Computed values

1. orthorhombic Lu2O5Zr (space group Cmcm, orthorhombic): HSE06 hybrid DFT computed band gap 5.77 eV